{"formula": "wurtzite gallium(III) nitride", "sg": "P6_3mc", "case": "P incorporated on the N sublattice neighboring interstitial N, charge 0, spin 1/2, about Cs symmetry, nucleus: Ga with 4 N at 1.90 to 1.94 Å and 1 P at 2.67 Å, 2.67 Å from the atom with the most spin, mean of 2 alike", "xc": "PBEsol on HSE06 geometries", "⁶⁹Ga quadrupole coupling constant [MHz]": 34.0, "∫(ρ↑ − ρ↓) dV over the atom's Voronoi cell [electrons]": 0.014}